hexagonal La2O3 (P-3m1), Si–H defect pair (Si(La)–H(i)), charge +1, spin 1/2, about C1 symmetry, nucleus: La with 7 O at 2.34 to 2.80 Å, 3.85 Å from the atom with the most spin by HSE06 (remark: hardly checked against measurements for such a metal; this charge is never the stable one; probably depends on the cell's size; the orbital term is left out, and may be large; the isotropic part lacks core polarization) => principal ¹³⁹La hyperfine value (smallest in size) 23.2 MHz, principal ¹³⁹La hyperfine value (middle in size) 24.2 MHz, principal ¹³⁹La hyperfine value (largest in size) 24.4 MHz